DFT results

subsurface interstitial N under the Mo/Si-terminated tetragonal MoSi2(110) surface, the most weakly bound atom of an adsorbed layer of 5.6 N atoms/nm² (3 per cell), with the others left on the surface, most stable site 2.15 to 4.3 Å deep
functional: RPBE on rescaled rev-vdW-DF2 geometries
remark: the same calculation in rev-vdW-DF2 missed its lab check on pure metals
E − E(N on surface): 2.86 eV